W2Mo2Ge3Si5 (Pm) (+3% [010] uniaxial strain) was studied in LDA, where its calculated band gap equals 0.00 eV.
Within GW (G₀W₀@LDA), CsCl-type CsI (Pm-3m) is found to have a calculated band gap of 5.57 eV. Experiment gives it a band gap of 6.1 eV (300 K, Tl-activated scintillator).